DFT results

Within DFT (PBEsol), TaWMoAs₃ (R3, No. 146) is found to have a near-Fermi-level density of states (DOS, window half-width ≈ 0.2 eV) of 0.575 states/eV per atom, a polycrystalline shear modulus in the Voigt-Reuss-Hill approximation of 113.0 GPa, a Young's modulus E in the Hill approximation of 285.4 GPa, a second-order elastic constant C11 of 281.4 GPa, a second-order elastic constant C12 of 117.3 GPa and a second-order elastic constant C13 of 166.8 GPa.
MoP (P6̄m2, No. 187) (-3% biaxial strain in the (11-20) plane) was studied in rSCAN, where its near-Fermi-level density of states (DOS, window half-width ≈ 0.2 eV) equals 0.405 states/eV per atom and its average electron speed at the Fermi level equals 6.040 10⁵ m/s.
CaCoPtO₆ (P312, No. 149) (on the lattice of CaIrPtO6) was studied in HSE06 hybrid DFT (remark: doubtful: the run may have ended in a false, metastable or unconverged electronic or spin state), where its near-Fermi-level density of states (DOS, window half-width ≈ 0.2 eV) equals 0.091 states/eV per atom, its spin polarization near the Fermi level equals -100 % and its max. atomic spin moment ms equals 0.724 Bohr magnetons.
SiSn (Amm2, No. 38) was studied in MS1, where its near-Fermi-level density of states (DOS, window half-width ≈ 0.2 eV) equals 0.029 states/eV per atom.
Within WC, HfNbTi₂C₄ (P2/m, No. 10) is found to have a near-Fermi-level density of states (DOS, window half-width ≈ 0.2 eV) of 0.252 states/eV per atom.
Sc₂AuAl₃ (R3̄m, No. 166) was studied in HSE03+SOC, where its near-Fermi-level density of states (DOS, window half-width ≈ 0.2 eV) equals 0.662 states/eV per atom.
SrMg₂Zn₂ (I4/mmm, No. 139) was studied in DFT-LDA, where its near-Fermi-level density of states (DOS, window half-width ≈ 0.2 eV) equals 0.611 states/eV per atom.
HfWTi2Si4 (Pmm2) was studied in MS2, where its near-Fermi-level density of states (DOS, window half-width ≈ 0.2 eV) equals 0.514 states/eV per atom.
Ag₂CuSi (P4/mmm, No. 123) was studied in DFT (PBEsol), where its near-Fermi-level density of states (DOS, window half-width ≈ 0.2 eV) equals 0.315 states/eV per atom, its average electron speed at the Fermi level equals 9.317 10⁵ m/s, its Drude plasma energy ħω_p averaged over directions equals 7.698 eV, its in-plane Drude plasma frequency equals 7.943 eV, its Drude plasma energy ħω_p along the c axis equals 7.184 eV and its direction-averaged resistivity scaling figure of merit (ρ0λ) equals 8.964 10⁻¹⁶ Ω m².
Co₃Si (P6₃/mmc, No. 194) (+2% biaxial strain in the (10-10) plane) was studied in r2SCAN meta-GGA, where its near-Fermi-level density of states (DOS, window half-width ≈ 0.2 eV) equals 0.946 states/eV per atom, its E_strain equals 13.12 meV per atom and its mean in-plane stress (negative in compression) equals 9.929 GPa.
Within HSEsol, Sc₃RuAg₂ (P4/mmm, No. 123) (+1% uniaxial strain along [001]) is found to have a near-Fermi-level density of states (DOS, window half-width ≈ 0.2 eV) of 0.506 states/eV per atom, an E_strain of 0.476 meV per atom and an applied uniaxial stress (σ > 0 for tension) of 1.119 GPa.
LaIrPt (Imma, No. 74) was studied in HSEsol, where its near-Fermi-level density of states (DOS, window half-width ≈ 0.2 eV) equals 0.513 states/eV per atom.
Within r2SCAN meta-GGA, D022 TaPd₃ (I4/mmm, No. 139) (+3% biaxial strain in the (001) plane, other dimensions held) is found to have a near-Fermi-level density of states (DOS, window half-width ≈ 0.2 eV) of 0.372 states/eV per atom, an average electron speed at the Fermi level of 5.254 10⁵ m/s, an E_strain of 40.19 meV per atom and a mean in-plane stress (negative in compression) of 13.00 GPa.
Within r2SCAN meta-GGA, Zr2CoSi2 (C2/m) (+1.6% uniaxial strain along [010]) is found to have a near-Fermi-level density of states (DOS, window half-width ≈ 0.2 eV) of 0.664 states/eV per atom, an E_strain of 2.354 meV per atom and an applied uniaxial stress (σ > 0 for tension) of 3.058 GPa.
epsilon-TaN (P6̄2m, No. 189) (+1.6% biaxial strain in the (0001) plane) was studied in DFT-LDA, where its near-Fermi-level density of states (DOS, window half-width ≈ 0.2 eV) equals 0.102 states/eV per atom, its E_strain equals 12.36 meV per atom and its mean in-plane stress (negative in compression) equals 11.06 GPa.
Within mBEEF, MgNi2Al (P4/mmm) (+1.5% uniaxial strain along [110]) is found to have a near-Fermi-level density of states (DOS, window half-width ≈ 0.2 eV) of 0.523 states/eV per atom, an average electron speed at the Fermi level of 5.050 10⁵ m/s, an E_strain of 1.834 meV per atom and an applied uniaxial stress (σ > 0 for tension) of 3.144 GPa.